Relaxed structures from a DFT study of an N vacancy near the interface of Si3N4 on Si(111)

They can include metastable forms and reference structures, such as a clean host or a free molecule. Learned potentials proposed many of the starting structures, and made any amorphous part.

A periodic cell (H25N82Si172, charge +1), relaxed in HSE06:
279
Lattice="11.5491 0 0 0 13.3358 0 -0.9832 0.6514 26.3475" pbc="T T T"
Si 1.612 3.402 0.485
Si 7.435 6.515 0.467
Si 11.15 6.697 0.469
Si 3.616 6.931 0.578
Si 11.225 0.325 0.714
Si 5.282 3.607 0.704
Si 1.786 10.191 0.656
Si 5.693 10.227 0.73
Si 3.488 0.201 0.765
Si 9.327 10.245 0.929
Si 9.355 3.395 0.979
Si 7.493 0.195 1.14
Si 1.645 5.695 1.19
Si 11.322 9.007 1.272
Si 7.478 8.863 1.392
Si 5.445 5.766 1.532
Si 3.688 9.111 1.454
Si 1.572 12.407 1.483
Si 3.484 2.395 1.565
Si 7.269 2.488 1.598
Si 9.333 5.671 1.588
Si 5.466 12.425 1.556
Si 11.33 2.42 1.708
Si 9.437 12.433 1.794
Si 1.672 5.697 3.671
Si 11.328 9.021 3.721
Si 7.451 8.988 3.794
Si 3.638 9.062 3.814
Si 3.557 2.397 3.912
Si 7.39 2.426 3.939
Si 9.356 5.717 3.928
Si 5.515 5.753 3.893
Si 1.631 12.405 3.857
Si 5.485 12.421 3.894
Si 11.307 2.387 4.019
Si 9.428 12.399 4.076
Si 1.695 7.912 4.536
Si 3.567 4.626 4.634
Si 9.401 7.954 4.618
Si 3.57 11.279 4.61
Si 7.423 11.255 4.597
Si 1.671 1.263 4.742
Si 5.485 1.298 4.71
Si 9.332 1.31 4.746
Si 7.42 4.63 4.711
Si 11.319 4.633 4.652
Si 5.525 7.961 4.676
Si 11.334 11.217 4.682
Si 1.694 7.911 6.93
Si -0.256 4.608 7.018
Si 3.587 4.601 7.022
Si 9.381 7.941 6.981
Si 5.515 7.957 7.028
Si -0.231 11.272 7.021
Si 3.589 11.277 6.955
Si 7.413 11.277 6.972
Si 1.678 1.272 7.088
Si 5.512 1.29 7.06
Si 9.339 1.282 7.096
Si 7.443 4.616 7.055
Si 1.689 10.144 7.72
Si 9.354 10.175 7.706
Si 1.653 3.51 7.849
Si -0.235 6.826 7.755
Si 3.602 6.81 7.799
Si 7.437 6.841 7.785
Si 5.495 10.186 7.796
Si -0.261 13.512 7.843
Si 3.608 13.47 7.801
Si 5.529 3.513 7.861
Si 9.359 3.497 7.864
Si 7.405 13.487 7.864
Si 1.686 10.174 10.045
Si 9.354 10.174 10.028
Si -0.233 6.81 10.102
Si 7.416 6.823 10.132
Si 3.627 13.457 10.136
Si 1.642 3.511 10.227
Si 5.565 3.504 10.247
Si 9.344 3.469 10.24
Si 3.622 6.779 10.168
Si 5.491 10.182 10.161
Si -0.253 13.543 10.217
Si 7.397 13.474 10.258
Si -0.255 9.067 10.716
Si 3.606 2.353 10.834
Si 3.553 9.017 10.837
Si 7.446 9.06 10.82
Si 9.354 5.731 10.863
Si 1.693 12.385 10.891
Si 9.372 12.359 10.88
Si 1.679 5.746 11.007
Si -0.283 2.433 11.121
Si 5.547 5.72 11.098
Si 5.468 12.353 11.114
Si 7.442 2.337 11.159
Si -0.283 9.063 13.006
Si 3.599 2.348 13.131
Si 7.402 9.078 13.133
Si 9.35 5.788 13.182
Si 3.464 9.027 13.153
Si 9.383 12.329 13.203
Si 1.674 12.436 13.235
Si 1.765 5.788 13.396
Si 5.594 5.73 13.54
Si 7.464 2.286 13.633
Si -0.304 2.554 13.558
Si 5.394 12.307 13.554
Si 9.355 8.027 13.871
Si -0.201 11.234 13.894
Si 1.664 1.358 14.039
Si 5.441 8.091 13.975
Si 7.447 11.238 14.011
Si 3.643 4.48 14.079
Si 1.517 8.038 14.079
Si -0.263 5.015 14.201
Si 3.391 11.093 14.191
Si 9.531 1.043 14.297
Si 5.308 1.207 14.334
Si 7.626 4.635 14.317
H 7.633 11.033 15.481
N 9.653 8.204 15.6
N 5.442 8.753 15.585
N 0.138 11.189 15.639
N 1.947 1.466 15.749
N 3.543 3.891 15.69
H 7.113 2.127 15.795
N -0.564 5.859 15.818
N 1.024 8.403 15.809
N 3.011 10.402 15.848
H 9.392 9.125 15.938
N 9.836 13.551 15.862
N 8.077 4.789 16.014
N 4.77 1.237 16.067
H 6.265 8.497 16.12
Si 3.339 2.256 16.307
Si -0.445 7.595 16.305
Si 1.322 10.075 16.325
H 1.526 0.796 16.392
Si 9.69 5.004 16.625
Si 4.35 9.55 16.625
H -0.311 3.189 16.669
Si -0.605 12.361 16.664
N 7.154 2.239 16.806
N 10.269 3.397 16.87
Si 7.104 3.932 17.247
Si 8.756 13.351 17.201
Si 4.043 4.403 17.272
N 7.033 13.009 17.263
Si 5.932 1.155 17.366
N 5.644 4.626 17.519
H 8.078 7.892 17.515
H 3.475 7.486 17.571
H 3.512 12.371 17.568
H 2.041 5.501 17.684
N 5.236 10.546 17.713
N 9.637 11.878 17.677
N 0.628 13.018 17.736
N 3.867 8.4 17.81
N 3.26 2.9 17.889
N 2.986 5.57 18.043
N 10.794 8.164 18.046
N 1.004 10.364 18.03
Si 6.616 11.516 18.041
N 9.506 5.838 18.131
H 0.284 0.509 18.215
Si 9.637 2.712 18.293
Si 9.21 7.465 18.34
N 9.378 1.032 18.434
N 3.217 12.124 18.507
N 8.166 3.617 18.633
N 7.808 10.32 18.551
Si 1.548 11.911 18.706
H 10.045 5.439 18.891
N 5.122 1.437 19.003
Si 0.082 9.318 19.045
H 0.132 3.515 19.16
Si 4.468 11.169 19.193
Si 9.225 11.183 19.153
Si 3.763 2.561 19.444
N -0.61 2.89 19.443
Si 4.522 8.39 19.358
H 7.315 1.061 19.527
N 5.895 12.079 19.485
Si 7.219 9.259 19.713
Si 3.131 5.579 19.752
Si 8.677 0.666 19.942
H 1.63 1.784 19.914
N 8.368 7.799 19.953
N 10.34 10.132 20.013
Si 7.794 4.221 20.148
N 3.823 7.115 20.194
Si 5.581 13.602 20.162
N 4.077 4.161 20.273
N 6.582 5.474 20.261
N 1.217 8.991 20.349
N 4.214 9.801 20.298
N 8.573 12.317 20.311
N 1.506 11.96 20.437
N 2.444 1.988 20.486
N 1.601 6.127 20.54
Si 6.788 7.057 20.535
Si 2.261 7.702 20.845
H 8.967 7.941 20.781
N 9.282 4.557 20.916
Si 10.362 3.174 21.012
N 9.151 1.83 21.141
N 6.785 3.295 21.219
Si 5.503 4.436 21.224
N 7.159 9.925 21.244
N 4.371 12.95 21.249
Si 1.363 10.485 21.365
N 6.545 0.702 21.559
Si 2.764 12.525 21.607
Si 7.733 11.555 21.716
N 0.341 3.939 21.768
Si 10.213 10.09 21.787
Si 0.685 5.593 21.894
Si 7.602 1.996 21.961
Si 3.779 9.658 22.085
Si 2.079 1.974 22.199
N 6.503 7.386 22.179
N 2.745 10.941 22.316
N 2.758 8.266 22.393
Si 9.437 5.065 22.509
N -0.824 6.225 22.51
N 0.151 10.432 22.511
Si 6.591 9 22.609
N 9.113 11.156 22.585
Si 5.481 13.164 22.561
N 9.6 8.698 22.757
N 2.43 13.69 22.757
N 5.191 5.001 22.87
N 6.534 11.92 22.994
H 2.611 5.492 23.119
N 5.077 9.584 23.123
N 0.606 1.943 23.175
N 3.335 2.707 23.241
N 8.069 5.549 23.311
N 1.693 5.9 23.28
N 9.95 3.617 23.358
Si 6.457 6.106 23.419
Si 0.104 3.546 23.473
N 7.807 1.927 23.656
Si 10.491 7.484 23.652
Si 1.978 7.549 23.789
Si 8.914 9.931 23.796
Si 3.295 1.093 24.024
Si 4.392 3.86 24.006
N 4.96 13.925 24.002
N 0.432 8.22 24.123
N 7.293 9.572 24.104
Si 5.959 10.709 24.098
Si 0.199 9.954 24.177
Si 6.359 1.54 24.555
Si 9.131 2.685 24.568
Si 0.588 1.735 24.887
N 5.601 2.994 24.873
N 10.181 10.173 24.9
Si 8.371 5.721 25.003
H 3.897 8.002 24.979
H 2.028 11.211 24.971
N 0.625 3.513 25.146
N 9.696 6.888 25.128
H 6.276 3.667 25.23
N 6.743 6.462 25.157
N 2.964 7.658 25.18
N 10.354 1.489 25.332
H 3.381 5.582 25.323
N 1.136 10.839 25.265
H 10.142 11.086 25.332
H 4.973 12.306 25.254
N 2.159 1.013 25.373
N 3.883 4.706 25.39
N 5.078 11.303 25.4
N 8.558 4.052 25.574
H 7.677 13.34 25.599
H 8.16 11.282 25.837
N 7.068 0.77 25.852

A periodic cell (H25N82Si172, charge +1), relaxed in HSE06:
279
Lattice="11.5491 0 0 0 13.3358 0 -0.9832 0.6514 26.3475" pbc="T T T"
Si 1.599 3.375 0.5
Si 7.43 6.52 0.45
Si 11.14 6.678 0.481
Si 3.604 6.883 0.644
Si 11.238 0.31 0.699
Si 5.279 3.567 0.714
Si 1.821 10.164 0.661
Si 3.506 0.188 0.757
Si 5.707 10.226 0.786
Si 9.344 10.229 0.938
Si 9.338 3.393 0.982
Si 7.51 0.19 1.138
Si 1.622 5.666 1.231
Si 11.34 8.989 1.268
Si 7.492 8.849 1.409
Si 5.46 5.731 1.538
Si 3.707 9.083 1.473
Si 1.589 12.391 1.465
Si 3.474 2.374 1.582
Si 7.262 2.471 1.605
Si 9.316 5.664 1.593
Si 5.477 12.427 1.58
Si 11.311 2.399 1.708
Si 9.45 12.42 1.787
Si 1.656 5.674 3.694
Si 11.33 9.003 3.717
Si 3.639 9.043 3.827
Si 7.457 8.973 3.804
Si 1.634 12.386 3.844
Si 3.548 2.374 3.924
Si 7.381 2.412 3.945
Si 5.514 5.733 3.898
Si 9.346 5.705 3.932
Si 5.488 12.414 3.91
Si 11.298 2.37 4.02
Si 9.429 12.386 4.069
Si 1.692 7.895 4.54
Si 3.562 4.605 4.635
Si 9.405 7.94 4.622
Si 7.427 11.242 4.597
Si 3.57 11.266 4.609
Si 1.659 1.24 4.742
Si 5.48 1.285 4.723
Si 9.324 1.294 4.746
Si 7.416 4.613 4.719
Si 11.303 4.613 4.661
Si 5.528 7.943 4.677
Si 11.335 11.202 4.669
Si 1.688 7.897 6.927
Si 3.582 4.58 7.016
Si 11.284 4.59 7.022
Si 5.514 7.941 7.025
Si 9.382 7.928 6.981
Si -0.234 11.262 7.006
Si 3.585 11.264 6.953
Si 7.413 11.264 6.97
Si 1.668 1.252 7.089
Si 5.505 1.27 7.066
Si 9.331 1.266 7.095
Si 7.439 4.599 7.059
Si 1.68 10.133 7.709
Si 9.357 10.164 7.697
Si 1.646 3.492 7.843
Si -0.237 6.811 7.753
Si 3.598 6.791 7.782
Si 7.437 6.828 7.778
Si 5.494 10.173 7.788
Si -0.272 13.494 7.843
Si 3.599 13.454 7.805
Si 5.524 3.49 7.854
Si 9.352 3.478 7.867
Si 7.401 13.469 7.868
Si 1.674 10.165 10.03
Si 9.359 10.163 10.017
Si -0.237 6.797 10.096
Si 3.615 6.761 10.141
Si 7.417 6.813 10.12
Si 3.616 13.441 10.141
Si 1.636 3.496 10.219
Si 5.561 3.474 10.231
Si 9.338 3.453 10.24
Si 5.49 10.17 10.15
Si -0.267 13.528 10.217
Si 7.392 13.458 10.262
Si -0.257 9.052 10.715
Si 3.597 2.339 10.834
Si 9.35 5.717 10.85
Si 3.543 9.002 10.793
Si 7.453 9.055 10.802
Si 9.362 12.339 10.89
Si 1.678 12.372 10.889
Si 1.676 5.733 10.992
Si 5.543 5.69 11.047
Si -0.287 2.418 11.116
Si 5.461 12.337 11.113
Si 7.439 2.322 11.161
Si -0.285 9.045 13.006
Si 3.591 2.337 13.133
Si 3.447 8.998 13.098
Si 7.41 9.061 13.113
Si 9.345 5.781 13.164
Si 9.367 12.305 13.218
Si 1.647 12.43 13.233
Si 1.759 5.775 13.376
Si -0.304 2.548 13.55
Si 5.587 5.686 13.461
Si 7.466 2.272 13.638
Si 5.371 12.291 13.555
Si 5.439 8.027 13.845
Si 9.355 8.013 13.876
Si -0.216 11.211 13.902
Si 7.42 11.216 14.018
Si 1.658 1.353 14.051
Si 3.632 4.476 14.065
Si 1.51 8.017 14.081
Si 3.36 11.064 14.139
Si -0.268 5.011 14.183
Si 9.54 1.03 14.289
Si 5.303 1.199 14.325
Si 7.614 4.641 14.295
N 5.395 8.536 15.49
H 7.589 11.006 15.511
N 9.642 8.187 15.596
N 0.127 11.162 15.649
N 3.542 3.925 15.692
N 1.944 1.489 15.762
H 7.064 2.288 15.789
N -0.565 5.856 15.778
N 1.008 8.37 15.809
N 2.982 10.324 15.766
N 9.87 13.542 15.855
N 8.03 4.875 15.988
H 9.296 9.058 15.979
N 4.754 1.255 16.052
H 6.008 8.011 16.106
Si 3.341 2.292 16.305
Si -0.472 7.582 16.335
Si 1.317 10.033 16.309
H 1.466 0.882 16.424
Si 4.4 9.514 16.456
H -0.399 3.195 16.617
Si 9.659 5.05 16.582
Si 10.917 12.32 16.672
N 7.076 2.394 16.8
N 10.178 3.411 16.794
N 7.075 13.155 17.138
N 5.255 10.833 17.178
Si 8.795 13.393 17.185
Si 5.93 1.245 17.332
Si 7.059 4.071 17.258
Si 4.02 4.466 17.276
H 3.323 12.538 17.336
N 5.606 4.786 17.533
H 3.582 7.565 17.459
H 8.109 7.981 17.568
H 1.994 5.578 17.706
Si 6.694 11.586 17.684
N 9.573 11.871 17.683
N 4.046 8.426 17.75
N 0.553 13.009 17.773
N 3.304 2.927 17.89
N 1.03 10.356 18.025
N 2.941 5.592 18.064
N 9.536 5.885 18.064
N 10.801 8.171 18.063
H 0.17 0.486 18.249
Si 9.571 2.78 18.253
N 3.16 12.206 18.284
N 9.367 1.084 18.417
Si 9.174 7.494 18.447
N 8.125 3.705 18.637
N 7.637 10.423 18.616
Si 4.458 11.217 18.668
Si 1.531 11.915 18.672
H 10.025 5.445 18.834
N 5.138 1.433 19.004
Si 0.083 9.32 19.041
H 0.098 3.594 19.057
Si 9.137 11.146 19.17
Si 4.806 8.224 19.276
N 5.893 12.076 19.276
N -0.631 2.961 19.355
H 7.322 1.021 19.484
Si 3.796 2.6 19.45
Si 3.125 5.632 19.766
N 4.796 9.895 19.775
Si 8.699 0.683 19.933
H 1.673 1.792 19.894
Si 6.443 10.441 19.894
N 8.459 7.633 20.014
N 10.359 10.163 20.018
Si 5.656 13.595 20.137
Si 7.765 4.311 20.168
N 3.769 7.208 20.172
N 4.077 4.205 20.277
N 1.277 9.024 20.346
N 6.593 5.555 20.359
Si 6.809 7.229 20.393
N 1.649 11.938 20.409
N 8.605 12.345 20.369
N 2.485 1.974 20.477
N 1.603 6.162 20.596
H 9.044 7.601 20.842
Si 10.37 3.214 20.932
N 9.276 4.559 20.928
Si 2.283 7.73 20.866
N 9.179 1.859 21.111
N 6.764 3.305 21.208
Si 5.514 4.506 21.226
Si 1.409 10.479 21.332
N 4.516 12.89 21.267
N 7.131 10.166 21.37
N 6.646 0.666 21.536
Si 2.895 12.499 21.579
N 0.308 3.933 21.733
Si 10.257 10.078 21.791
Si 7.634 2.042 21.937
Si 0.647 5.584 21.881
Si 7.88 11.697 21.889
N 6.508 7.498 22.148
Si 2.126 1.952 22.185
N 2.83 10.874 22.255
Si 9.435 5.07 22.513
N -0.837 6.247 22.503
N 2.716 8.16 22.534
N 0.227 10.388 22.511
Si 6.624 9.077 22.64
Si 5.58 13.195 22.6
Si 3.623 9.546 22.74
N 9.258 11.2 22.662
N 2.512 13.658 22.731
N 9.638 8.73 22.8
N 5.18 5.061 22.873
N 0.662 1.952 23.166
N 3.37 2.711 23.219
H 2.534 5.366 23.16
N 6.677 12.046 23.18
N 8.061 5.57 23.299
N 1.618 5.775 23.328
Si 6.467 6.197 23.347
N 5.131 9.648 23.304
N 9.982 3.671 23.416
Si 0.132 3.557 23.463
N 7.848 1.948 23.634
Si 10.468 7.474 23.673
Si 8.996 9.96 23.845
Si 1.901 7.397 23.901
N 5.009 0.652 24
Si 3.339 1.105 24.015
Si 4.42 3.883 23.989
N 7.372 9.623 24.137
N 0.418 8.176 24.192
Si 0.245 9.922 24.189
Si 6.09 10.794 24.226
Si 6.405 1.604 24.553
Si 9.155 2.707 24.575
N 5.678 3.078 24.84
Si 0.621 1.737 24.881
Si 8.339 5.726 24.991
H 3.888 7.282 25.049
N 10.255 10.181 24.954
H 1.955 11.403 24.954
H 6.379 3.752 25.139
N 6.728 6.497 25.133
N 9.677 6.877 25.142
N 0.658 3.497 25.155
N 2.931 7.556 25.24
N 10.379 1.49 25.324
N 1.221 10.786 25.266
N 2.193 0.995 25.357
N 3.812 4.618 25.4
H 2.968 5.171 25.389
H 10.238 11.108 25.358
H 5.073 12.376 25.376
N 5.134 11.365 25.48
N 8.529 4.06 25.58
H 7.696 13.387 25.579
H 8.185 11.28 25.845
N 7.105 0.824 25.853

A periodic cell (H25N82Si172, net moment 1 μB), relaxed in HSE06:
279
Lattice="11.5491 0 0 0 13.3358 0 -0.9832 0.6514 26.3475" pbc="T T T"
Si 1.619 3.39 0.49
Si 7.446 6.493 0.477
Si 11.155 6.683 0.47
Si 3.623 6.922 0.56
Si 1.787 10.18 0.644
Si 11.233 0.312 0.721
Si 5.287 3.595 0.711
Si 5.699 10.214 0.721
Si 3.494 0.187 0.767
Si 9.327 10.233 0.928
Si 9.362 3.378 0.997
Si 7.497 0.181 1.145
Si 1.654 5.687 1.187
Si 11.323 8.997 1.259
Si 7.482 8.848 1.392
Si 3.691 9.101 1.444
Si 5.448 5.758 1.531
Si 1.579 12.392 1.486
Si 3.49 2.381 1.571
Si 7.274 2.474 1.605
Si 9.343 5.657 1.601
Si 5.471 12.409 1.555
Si 11.34 2.406 1.717
Si 9.442 12.421 1.797
Si 1.68 5.689 3.668
Si 11.333 9.012 3.713
Si 7.456 8.979 3.792
Si 3.643 9.053 3.806
Si 3.563 2.387 3.916
Si 7.397 2.416 3.943
Si 5.519 5.746 3.892
Si 9.365 5.708 3.936
Si 1.637 12.395 3.858
Si 5.491 12.41 3.892
Si 11.315 2.377 4.027
Si 9.435 12.389 4.078
Si 1.7 7.904 4.534
Si 3.573 4.618 4.637
Si 9.407 7.948 4.619
Si 7.429 11.246 4.599
Si 3.576 11.269 4.609
Si 1.678 1.252 4.748
Si 5.492 1.287 4.713
Si 7.426 4.622 4.713
Si 11.329 4.624 4.656
Si 5.528 7.954 4.675
Si 11.341 11.207 4.682
Si 9.339 1.3 4.752
Si 1.699 7.906 6.928
Si -0.247 4.602 7.021
Si 3.593 4.596 7.023
Si 9.387 7.937 6.982
Si 5.519 7.952 7.028
Si -0.224 11.267 7.021
Si 3.595 11.271 6.952
Si 7.418 11.272 6.974
Si 1.685 1.266 7.094
Si 5.518 1.283 7.063
Si 9.346 1.275 7.101
Si 7.449 4.61 7.055
Si 1.696 10.139 7.719
Si 9.362 10.172 7.707
Si -0.229 6.821 7.758
Si 3.606 6.804 7.802
Si 7.442 6.836 7.785
Si 5.5 10.181 7.798
Si -0.254 13.506 7.849
Si 3.615 13.463 7.805
Si 1.66 3.505 7.855
Si 5.536 3.506 7.864
Si 9.365 3.491 7.866
Si 7.411 13.481 7.871
Si 1.696 10.173 10.042
Si 9.363 10.175 10.028
Si -0.227 6.808 10.105
Si 7.421 6.821 10.131
Si 3.636 13.454 10.14
Si 1.65 3.509 10.232
Si 5.573 3.5 10.249
Si 9.351 3.466 10.242
Si 3.626 6.776 10.17
Si 5.495 10.181 10.161
Si -0.245 13.54 10.223
Si 7.403 13.471 10.266
Si -0.244 9.067 10.714
Si 3.615 2.35 10.839
Si 3.559 9.014 10.841
Si 7.453 9.061 10.812
Si 9.359 5.728 10.864
Si 1.703 12.382 10.897
Si 9.38 12.358 10.887
Si 1.683 5.745 11.015
Si -0.275 2.432 11.126
Si 5.552 5.717 11.099
Si 5.474 12.349 11.124
Si 7.45 2.336 11.166
Si -0.272 9.067 13.003
Si 3.61 2.347 13.136
Si 7.405 9.082 13.122
Si 9.349 5.79 13.183
Si 3.464 9.024 13.156
Si 9.39 12.332 13.209
Si 1.686 12.432 13.241
Si 1.765 5.789 13.406
Si 5.594 5.731 13.538
Si 7.473 2.287 13.642
Si -0.294 2.56 13.563
Si 5.397 12.301 13.566
Si 9.359 8.035 13.851
Si -0.193 11.237 13.896
Si 1.674 1.359 14.042
Si 5.446 8.093 13.967
Si 7.454 11.238 14.013
Si 3.645 4.479 14.085
Si 1.517 8.039 14.092
Si -0.267 5.025 14.212
Si 3.395 11.081 14.21
Si 9.543 1.05 14.3
Si 5.317 1.204 14.343
Si 7.623 4.642 14.323
H 7.646 11.03 15.48
N 9.657 8.225 15.569
N 5.457 8.752 15.567
N 0.155 11.197 15.635
N 1.963 1.463 15.748
N 3.549 3.89 15.693
H 7.085 2.185 15.799
N -0.576 5.872 15.817
N 1.016 8.403 15.812
N 3.015 10.374 15.848
H 9.367 9.131 15.92
N 9.861 13.57 15.861
N 8.064 4.813 16.015
N 4.782 1.239 16.069
H 6.252 8.443 16.119
Si 3.352 2.256 16.312
Si -0.464 7.611 16.312
Si 1.328 10.072 16.331
H 1.545 0.791 16.394
Si 9.675 5.027 16.631
Si 4.383 9.547 16.64
H -0.321 3.223 16.688
Si -0.576 12.376 16.666
N 7.138 2.287 16.81
N 10.253 3.42 16.872
Si 8.786 13.367 17.206
Si 7.092 3.969 17.266
Si 4.034 4.413 17.281
N 7.059 13.053 17.255
Si 5.948 1.175 17.374
H 8.064 7.909 17.405
N 5.632 4.667 17.523
H 3.557 7.516 17.63
N 5.232 10.652 17.628
H 3.52 12.368 17.591
H 2.017 5.486 17.694
N 9.678 11.913 17.683
N 0.665 13.03 17.726
N 3.271 2.895 17.891
N 4.005 8.404 17.853
N 2.962 5.556 18.047
N 10.751 8.183 18.032
N 0.994 10.366 18.027
Si 6.625 11.557 18.013
N 9.473 5.872 18.121
H 0.318 0.518 18.209
Si 9.625 2.737 18.3
Si 9.134 7.5 18.314
N 9.382 1.057 18.439
N 7.832 10.388 18.506
N 3.221 12.113 18.525
N 8.156 3.641 18.648
Si 1.555 11.905 18.712
H 10.007 5.491 18.895
N 5.129 1.439 19.011
Si 0.059 9.32 19.039
Si 9.225 11.195 19.143
H 0.115 3.562 19.164
Si 4.483 11.137 19.173
N -0.609 2.911 19.436
Si 4.724 8.353 19.413
H 7.325 1.077 19.54
Si 3.766 2.561 19.453
N 5.9 12.079 19.478
Si 7.074 9.319 19.587
Si 3.122 5.587 19.757
Si 8.683 0.666 19.945
H 1.624 1.793 19.919
N 8.209 7.833 19.857
N 10.328 10.132 20.006
Si 7.785 4.221 20.179
N 3.782 7.126 20.165
Si 5.578 13.591 20.165
N 4.07 4.154 20.283
N 6.577 5.443 20.311
N 1.192 8.991 20.338
N 4.216 9.789 20.303
N 8.581 12.322 20.312
N 1.492 11.958 20.441
N 2.444 1.977 20.491
N 1.577 6.124 20.537
Si 6.634 7.059 20.536
H 8.795 8.012 20.681
Si 2.257 7.708 20.81
N 9.283 4.547 20.934
Si 10.365 3.171 21.011
N 9.166 1.822 21.151
N 6.786 3.264 21.236
Si 5.502 4.409 21.241
N 7.144 9.897 21.2
N 4.368 12.955 21.255
Si 1.354 10.475 21.362
N 6.55 0.684 21.563
Si 2.761 12.512 21.603
Si 7.716 11.515 21.686
N 0.342 3.926 21.777
Si 10.201 10.068 21.774
Si 0.688 5.585 21.895
Si 7.61 1.974 21.968
Si 3.777 9.656 22.053
Si 2.082 1.961 22.204
N 6.511 7.353 22.23
N 2.735 10.935 22.316
N 2.738 8.27 22.374
Si 9.438 5.049 22.526
N -0.819 6.202 22.533
N 0.137 10.42 22.505
Si 6.583 8.982 22.578
N 9.096 11.129 22.569
Si 5.485 13.147 22.56
N 9.601 8.677 22.759
N 2.429 13.676 22.762
N 5.196 4.972 22.894
N 6.53 11.898 22.985
H 2.627 5.502 23.098
N 5.066 9.567 23.109
N 0.612 1.932 23.185
N 3.339 2.689 23.252
N 8.071 5.51 23.339
N 1.704 5.89 23.279
N 9.957 3.605 23.382
Si 6.465 6.089 23.435
Si 0.108 3.536 23.479
N 7.813 1.909 23.667
Si 10.49 7.47 23.655
Si 1.979 7.548 23.769
Si 8.902 9.911 23.782
Si 3.301 1.074 24.024
Si 4.396 3.841 24.016
N 4.965 13.905 24.008
N 0.43 8.209 24.131
N 7.284 9.552 24.091
Si 5.951 10.682 24.079
Si 0.184 9.942 24.167
Si 6.362 1.521 24.559
Si 9.136 2.667 24.578
Si 0.596 1.722 24.893
N 5.6 2.971 24.895
N 10.166 10.164 24.896
H 2.01 11.209 24.95
Si 8.378 5.694 25.019
H 3.896 8.012 24.96
N 9.698 6.87 25.14
N 0.634 3.498 25.157
H 6.28 3.646 25.238
N 6.752 6.428 25.187
N 2.969 7.654 25.167
H 4.972 12.284 25.24
N 10.363 1.472 25.344
H 3.387 5.566 25.326
N 1.124 10.832 25.256
H 10.128 11.088 25.307
N 2.165 0.997 25.38
N 3.882 4.687 25.402
N 5.085 11.282 25.395
N 8.567 4.028 25.598
H 7.67 13.313 25.605
H 8.151 11.274 25.84
N 7.071 0.751 25.859
